Computed values

- pyrochlore Pb2Ta2O7 in Fd-3m: MACE-MPA-0 (machine-learned potential) K_0 170 GPa